compound; case; theory; remark; result
reaction Ru(EtCp)2* → Ru(cyclo[C(CH2CH3)CCHCHCH])(EtCp)* + H* on Ru(10-15); -; harmonic transition-state theory on optB88-vdW//rev-vdW-DF2; "the same calculation in rev-vdW-DF2 missed its lab check on barriers; an adsorbate's ring lies on the surface, and has nearly left its metal; the barrier may be too low, as DFT didn't follow the whole path"; "200 °C forward rate constant, log10(k/s⁻¹) 8.1; 300 °C forward rate constant, log10(k/s⁻¹) 8.9; 400 °C forward rate constant, log10(k/s⁻¹) 9.4; log10 kb (s⁻¹ per site, unit coverages) at 300 °C -11.5"
Rh(CO)₂* fragmentation step giving Rh(CO)* + CO* on an Rh(100) slab; -; harmonic transition-state theory on RPBE//rev-vdW-DF2; an earlier saddle may be higher; "200 °C forward rate constant, log10(k/s⁻¹) 8.5; 300 °C forward rate constant, log10(k/s⁻¹) 9.2; 400 °C forward rate constant, log10(k/s⁻¹) 9.6; log10 kb (s⁻¹ per site, unit coverages) at 300 °C 11.2"
the reaction Al(CH3)3* → Al(CH3)2* + CH3* on Mo(110) precovered with 2.3 acac per nm²; 1.75 nm² cell, acac: acetylacetonate; harmonic transition-state theory on rev-vdW-DF2; "this method missed its lab check on clean surfaces' barriers; the layer has a lower arrangement that the search missed; may be too fast, as any rise to the separated fragments isn't counted"; "200 °C forward rate constant, log10(k/s⁻¹) 11.4; 300 °C forward rate constant, log10(k/s⁻¹) 11.7; 400 °C forward rate constant, log10(k/s⁻¹) 12.0; base-10 logarithm of the reaction probability per incident gas molecule at 300 °C, if not blocked by the layer 0.0"